Simulation summary

Q: What does transition-state theory on rev-vdW-DF2//r2SCAN+rVV10 give for the etch step (*O)2SiF2 + H2O(g) → (*O)SiF2(OH) + *OH (H2O breaking the Si-O back bond; once the site has reacted with 1 HF) on α-cristobalite SiO2(101) with 4.9 NH2 per nm² (simulation cell of 1.63 nm²) (remark: r2SCAN+rVV10 missed its lab check on barriers; the surface is metastable, as it has a lower form)?
A: The log10 of the forward rate per vacant site (s⁻¹) from the gas at a reactant partial pressure of 1 Torr and 25 °C is -11.6, the log10 of the forward rate per vacant site (s⁻¹) from the gas at a reactant partial pressure of 1 Torr and 250 °C is -6.0, the log10 of the forward rate per vacant site (s⁻¹) from the gas at a reactant partial pressure of 1 Torr and 600 °C is -2.9, the log10 of the rate constant in s⁻¹ for reaction from the adsorbed state at 25 °C is -8.3, the log10 of the rate constant in s⁻¹ for reaction from the adsorbed state at 250 °C is 0.0 and the log10 of the rate constant in s⁻¹ for reaction from the adsorbed state at 600 °C is 4.3.

Q: What does HSE06-D3(BJ)//r2SCAN+rVV10 give for the reaction TiCl4 → TiCl3* + Cl* (dissociative adsorption) on bare Cu2O(111) (in-plane supercell area of 1.24 nm²) (remark: not checked against measurements)?
A: The reaction energy referenced to the separated reactants, for the most favorable site found is -3.40 eV.

Q: What does HSE06 on r2SCAN+rVV10 geometries give for the polar Pca2₁ phase of HfO2 with 6.25 cat.% Er and compensating vacancies on 1.56% of O sites ((001) thin film under -2% biaxial strain, one quasirandom Hf30Er2O63 supercell) (remark: not checked against measurements; 4f levels left out)?
A: The theoretical E_gap (counting any defect levels) is 4.9 eV.

Q: What does rev-vdW-DF2//r2SCAN+rVV10 give for the etch step (*Ge)2(*GeH)Ge(SH) + H2O(g) + H2O(g) → (*Ge)(*GeH)Ge(OH)(SH) + *GeH + H2O(g) (H2O breaking the Ge-Ge back bond, with a second H2O as the proton's relay) on SH/H-terminated Ge(100)-(2×1), one SH and one H per dimer, with the SH groups all on one side of the row (site atom Ge initially bonded to S (2.26 Å) and three Ge (2.45, 2.46, 2.50 Å), 1.28 nm² supercell) (remark: not checked against measurements; a better way to the gas may need less)?
A: The E_des of the gaseous product is 0.49 eV.

Q: What does r2SCAN give for a Ga dangling bond (backed by three N) near the interface of SiO2 on the polar faces of Al0.25Ga0.75N (0.6 Å into the Al0.25Ga0.75N from interface 1, the metal face, (0001), of Al0.25Ga0.75N against SiO2, total charge 0, reaction: among the atoms of Ga-H + H2O, a step that breaks Ga-H, Ga-O and O-H and forms Al-O, Ga-O and H-H) (remark: one path at one site in one model; a more direct path may be much lower; may include a change elsewhere in the stack; only H's modes are counted; not checked against measurements)?
A: The ZPE correction to Ea,fwd with ordinary hydrogen (protium) is -0.112 eV, the ΔE_ZPE‡ (forward, D) is -0.079 eV, the zero-point energy correction to the reverse barrier for hydrogen is -0.015 eV, the zero-point correction to the reverse barrier with deuterium is -0.010 eV, the ΔE_ZPE (reaction, H) is -0.097 eV and the zero-point energy contribution to ΔE of reaction, with deuterium is -0.069 eV.

Task: estimate the ωB97M-V/SMD//B3LYP-D4 result for the reaction of F⁻ and NH4⁺ with Ge(GeH3)2(OH)-GeH3 in water breaking the Ge-Ge bond (cluster model of Ge) (3 more waters included explicitly, 1 mol dm⁻³ etchant with its components already associated, proceeds directly with no adduct) (remark: this method missed its lab check; ωB97M-V's barriers for Ge and SiGe are far above those from measured etch rates).
Answer: contribution of the gas-phase electronic energy to Δ‡G at T = 25 °C 54.1 kJ/mol, contribution of implicit solvation to the free energy of activation at 25 °C 27.1 kJ/mol, zero-point component ΔE_ZPE of the Gibbs activation energy at 25 °C -6.9 kJ/mol, ΔH_therm contribution to ΔG‡(25 °C) -0.9 kJ/mol and contribution of the entropy of activation to ΔG‡ at 25 °C (−TΔS‡) 57.5 kJ/mol

Q: What does HSE06 on r2SCAN geometries give for a Zn atom (bonded to 5 O; 3.59 Å from the defect) at interstitial H (charge -1; as H on metal; nearest metals Zn at 1.7 Å, In at 1.9 Å, In at 2.7 Å, In at 3.1 Å and In at 3.2 Å) in amorphous InZnO_x (In/Zn = 2/1) (remark: such values missed their lab check; a learned potential made the glass; usually not the lowest form at this charge)?
A: The nuclear quadrupole coupling constant C_Q of ⁶⁷Zn is 12.4 MHz.

Q: What does PBE0-D3(BJ)//ωB97X-D3(BJ) give for the gas-phase protolysis MoCp2Cl2 + HI → MoCpCl2I + CpH (remark: the same calculation in ωB97M-V missed its lab check on activation energies)?
A: The relative enthalpy of the triplet transition state for step 2 of 2 at 298 K (separated reactants = 0) is 124.9 kJ/mol.

Q: What does PBEsol ΔSCF on r2SCAN+rVV10 geometries give for a surface Mo atom (bonded to 10 Mo, and to W of the adsorbate; level with the adsorbate-free surface's top heavy atom) beside intact adsorbed W(NtBu)2(NMe2)2 on bare Mo(110) (coverage 0.65 per nm²) (remark: its lab check passed, but had no case like this; partly dissociated, with a bond stretched by over 18%; at best metastable, as a reacted form is lower)?
A: The Mo 3d5/2 core-level binding energy (CLBE, Fermi-level reference, aligned to one measured peak) is 227.63 eV and the ΔEB(Mo 3d5/2) relative to the substrate line is -0.26 eV.

Q: What does ωB97M-V//ωB97X-D3(BJ) give for the product complex of the gas-phase protolysis RuCl2(CO)3 + HI → RuClI(CO)3 + HCl (singlet) (remark: not checked against measurements)?
A: The H − H(separated reactants) at 298 K is -102.1 kJ/mol.

Task: estimate the HSE06 on r2SCAN geometries result for a Ga atom (bonded to 5 O; 3.56 Å from the defect) at an O vacancy (charge +2; the missing O was bonded to 2 Ga and 2 Zn; nearest metals Ga at 2.1 Å, Zn at 2.2 Å, Ga at 2.4 Å, Ga at 3.5 Å and Zn at 3.5 Å) in amorphous Ga-Zn oxide (Ga:Zn = 2:1) (remark: such values missed their lab check; a learned potential made the glass; includes a lasting rearrangement of the glass).
Answer: quadrupole interaction constant C_Q of the ⁷¹Ga nucleus -5.2 MHz

Q: What does r2SCAN give for polar orthorhombic ZrO2 (S.G. 29, Pca21), 1.56% O site vacancies, uncompensated ((111) thin film, ε_biaxial = +2%, Zr32O63 supercell, coherent switching via Pbcm with oxygen passing through the cation layers) (remark: the same calculation in r2SCAN+rVV10 missed its lab check; real films switch at far lower fields)?
A: The intrinsic switching field from the maximum slope of the energy path, forward is 14.9 MV/cm and the theoretical intrinsic coercivity from the steepest slope of the polarization-reversal path, backward is 15.0 MV/cm.

Task: estimate the rev-vdW-DF2 result for the band of the C-C stretch of CH bonded to two C and Ru (the lower in wavenumber of 2 such; one mode per cell) at the reacting site after the step RuCp2 → Ru(C5H5)* + C5H5* on adsorbate-free Ta(110) (in-plane cell area of 1.2 nm²) (remark: the product may have lower forms).
Answer: ⟨d⟩ of the stretching bonds 1.428 Å

Q: What does r2SCAN give for an O atom (bonded to 3 In and 1 Ga; 3.96 Å from the defect) at an O vacancy with one H 2.5 Å away (charge -1; as H on metal; the missing O was bonded to 3 In and 1 Zn; the metals nearest to the vacant site are In at 1.6 Å, In at 1.8 Å, Zn at 2.7 Å, In at 2.7 Å and In at 3.3 Å) in amorphous InGaZnO_x (In/Ga/Zn molar ratio 5/1/3) (remark: such values missed their lab check; a learned potential made the glass; metals trap two of the electrons, and in HSE06 such forms are almost never as stable as charge +1)?
A: The NQCC C_Q for ¹⁷O is -2.83 MHz and the asymmetry parameter η of the electric field gradient tensor is 0.87.

Q: What does r2SCAN give for an O atom (neighbours Ga at 1.88 Å (which has 4 O), Ga at 2.01 Å (5 O), In at 2.13 Å (5 O), In at 2.45 Å (5 O); 3.39 Å from the defect) at an O vacancy (charge 0; the missing O was bonded to 1 In, 1 Ga and 2 Zn; nearest metals In at 1.7 Å, Zn at 1.9 Å, Zn at 2.2 Å, Ga at 2.6 Å and In at 3.6 Å) in amorphous InGaZnO_x (In/Ga/Zn molar ratio 3/2/1) (remark: such values missed their lab check; a learned potential made the glass; includes a lasting rearrangement of the glass; the sign means little, as η is near 1)?
A: The NQCC C_Q for ¹⁷O is 2.84 MHz and the asymmetry parameter η of the electric field gradient tensor is 0.90.

Q: What does G0W0@ωB97X-D3(BJ)//ωB97X-D3(BJ) give for gaseous SiH3(OAc) (name: (acetato)silane)?
A: The ionization energy of occupied level 1, counted from the highest, degenerate levels grouped is 11.0 eV, the ionization energy of occupied level 2, counted from the highest, degenerate levels grouped is 12.0 eV, the ionization energy of occupied level 3, counted from the highest, degenerate levels grouped is 12.6 eV, the ionization energy of occupied level 4, counted from the highest, degenerate levels grouped is 13.0 eV, the ionization energy of occupied level 5, counted from the highest, degenerate levels grouped is 13.5 eV and the ionization energy of occupied level 6, counted from the highest, degenerate levels grouped is 14.5 eV.

Task: estimate the r2SCAN+rVV10//rev-vdW-DF2 result for solid Ga(C8H14NO)(NMe2)2 (C8H14NO has SMILES CC([O-])=CC(C)=NC(C)C) (molecular crystal in the P21/c structure, primitive cell of 4 formula units) (remark: the same calculation in rev-vdW-DF2 missed its lab check on differences between like compounds; melting and decomposition are ignored).
Answer: decadic logarithm of the saturation pressure p_sat in Pa at 25 °C -2.7, decadic logarithm of the saturation pressure p_sat in Pa at 50 °C -1.0, decadic logarithm of the saturation pressure p_sat in Pa at 100 °C 1.6, decadic logarithm of the saturation pressure p_sat in Pa at 150 °C 3.6 and temperature for a sublimation pressure of 1 Torr 385 K

Task: estimate the rev-vdW-DF2 result for a single Co adatom on bare monoclinic WO3(001) (unreacted with the surface) (remark: the same calculation in r2SCAN+rVV10 missed its lab check; may include a change of the surface itself; an atom lies within the surface).
Answer: Eb = E_slab + E_atom − E_slab+atom 3.71 eV

Task: estimate the HSE06 on r2SCAN geometries result for the recoil ejection of H from the surface of OH/H co-terminated Si(100)-(2×1), one of each per dimer, OH aligned on one side of the row (H recoil perpendicular to and away from the surface, site 0.64 Å below the outermost atom, 1 H–Si surface bond, cell area 1.18 nm², 0 K) (remark: the same calculation in r2SCAN missed its lab check on differences between elements' cohesive energies).
Answer: energy cost of removing a neutral hydrogen atom with all atomic positions fixed 3.48 eV

Q: What does r2SCAN+rVV10 give for initially bare hexagonal La2O3(0001) after adsorption of 11.6 HCl per nm² (surface area of 1.20 nm² per cell) (remark: a rebuilt layer, which a real surface needn't reach; from a provisional projection)?
A: The ICOHP_avg,before of retained O–La back bonds for surface O that ends up bonded to 1 added H is -3.24 eV and the back-bond strength as mean ICOHP after modification, intact O–La bonds of surface O bonded to 1 added H is -2.55 eV.

Q: What does rev-vdW-DF2 give for the H adatom on Co/Si-terminated CoSi(100) at an initial P coverage of 5.1 nm⁻² (in-plane cell area 1.56 nm²)?
A: The d_min(H–Co), adsorbate H to surface Co is 1.58 Å and the d_min(H–Si), adsorbate H to surface Si is 1.73 Å.

Task: estimate the r2SCAN on r2SCAN+rVV10 geometries result for a surface O atom (bonded to 2 Sn, and to Mo of the adsorbate; 0.2 Å above the adsorbate-free surface's top heavy atom) beside reacted MoF6 (split into F5Mo (on O and Sn) and F (on Sn)) on clean rutile-SnO2(110) slab (surface coverage 0.78 nm⁻²) (remark: other products may be lower; less sure, as electrons probably drifted into a level that the hole pulls down).
Answer: q_Bader(O) with the core hole (hole charge included) -0.71 e

Task: estimate the r2SCAN result for an Ag interstitial defect in α-Al2O3 (M_tot = 1 μ_B at q = 0, M_tot = 0 μ_B at q = -1, metastable state at q = 0) (remark: one charge is never the lowest (negative U); such energies were too low in their lab check).
Answer: vertical emission energy for radiative electron capture at charge state 0 0.06 eV, vertical photoionisation energy for electron release from charge state -1 3.44 eV, Eem for hole capture at q = -1 (vertical, if radiative) 3.71 eV and vertical photoionisation energy for hole release from charge state 0 7.09 eV

Q: What does r2SCAN give for an O atom (bonded to 2 In and 2 Ga; 2.78 Å from the defect) at an O vacancy with one H 4.0 Å away (charge -1; as H on metal; the missing O was bonded to 4 In; the metals nearest to the vacant site are In at 1.7 Å, In at 1.9 Å, In at 2.0 Å, Zn at 3.7 Å and Ga at 3.8 Å) in amorphous InGaZnO_x (In/Ga/Zn molar ratio 4/1/1) (remark: not checked against measurements; a learned potential made the glass; metals trap two of the electrons, and in HSE06 such forms are almost never as stable as charge +1; without the cell's charged background, about 0.2 eV higher per unit of positive charge; with the core hole its sign may differ)?
A: The initial-state O 1s core-level shift (CLS) from the mean O binding energy in the defect-free film is 0.42 eV and the initial-state O 1s core-level binding energy shift relative to the same atom in the defect-free structure is -0.14 eV.

Task: estimate the PBEsol (partly with r2SCAN force constants) + T-matrix and Boltzmann transport result for Fe on Ga's site in beta-Ga2O3 [C2/m] (octahedral Ga site, charge +1, 2 unpaired electrons, no free-carrier scattering, 1e20 defects/cm³) (remark: the same calculation in r2SCAN missed its lab check on dopants that give free carriers; the defect's scattering is probably a little low; leaves out scattering by the defect's spin or reorientation; the change in the bonds probably reaches beyond the atoms calculated; the longest shear waves are probably too slow; sensitive to a small gap between the defect's levels).
Answer: average defect scattering rate of 1 THz phonons from the force-constant difference alone 0.099 ns⁻¹

Q: What does HSE06 ΔSCF on r2SCAN+rVV10 geometries give for an F atom (bonded to Xe, and to Hf of the surface) of intact adsorbed XeF2 on hydroxylated monoclinic HfO2(001), with 7.6 bridging OH per nm² (coverage 0.95 per nm²) (remark: not checked against measurements; at best metastable, as a reacted form is lower; less sure, as electrons probably drifted into a level that the hole pulls down)?
A: The F 1s binding energy shift relative to F bonded to Xe in gas-phase XeF2 is -0.59 eV.

Q: What does r2SCAN give for diffusion of the interstitial N along the coincidence interface of Si-terminated NiSi2(111) with N-terminated TiN(111) (7:12 supercell match, relative rotation 10.9°, with the strain (-2.8% and -2.8%) applied to TiN) (remark: this method missed its lab check; an idealized interface)?
A: The migration activation energy Ea,m parallel to [-101] is 1.82 eV, the migration activation energy Ea,m parallel to [1-21] is 1.82 eV, the lowest-direction migration energy relative to bulk is 1.41 eV and the migration barrier in the easiest direction minus the bulk's, plus the segregation energy is -0.50 eV.

Q: What does r2SCAN give for O on N's site with added H near the interface of pseudomorphic Al0.25Ga0.75N on GaN(0001) (3.4 Å into the Al0.25Ga0.75N from interface 1, the Ga face, (0001), of GaN against Al0.25Ga0.75N) (remark: one site in one model; its depth differs with its charge; the same calculation in HSE06 missed its lab check)?
A: The Fermi level position above the GaN VBM where the stable charge state changes between +2 and 0 is 1.84 eV.

Q: What does ωB97X-D3(BJ) give for the transition state for the gas-phase protolysis reaction WO(CH3O)2F2 + CH3OH → WO(CH3O)3F + HF (on the singlet potential energy surface)?
A: The H-F distance (forming bond) is 1.14 Å and the Mayer bond order of the forming H-F bond is 0.51.

Task: estimate the r2SCAN result for Zr incorporated on the Nb sublattice in NbN [P-6m2, no. 187].
Answer: net Bader charge of zirconium 1.82 e, magnetic moment on the Zr atom 0 μB, V_rel 2.5 Å³, d_min(Zr-N) 2.27 Å and d_min(Zr-Nb) 2.89 Å

Task: estimate the r2SCAN on r2SCAN+rVV10 geometries result for an F atom (bonded to C; F-C 1.36 Å) of intact adsorbed hexafluorobutadiene on bare monoclinic ZrO2(-111) (coverage 0.75 per nm²) (remark: at best metastable, as a reacted form is lower).
Answer: ground-state q_Bader(F) -0.66 e, q_Bader(F) with the core hole (hole charge included) 0.06 e and Bader electrons gained by the adsorbate upon core-hole creation (overestimates the charge transfer) 0.26

Task: estimate the rev-vdW-DF2 result for an antiparallel bilayer of H-WTe2 on SnS2 in AbC AcA stacking (site letters run upward, cations lowercase and anions uppercase, layers constrained to equal in-plane lattice constants) (remark: not checked against measurements; rough, as the gap is nearly or fully closed; sensitive to the choice of valence shells).
Answer: d_int (distance between the layers' facing atomic planes) 3.108 Å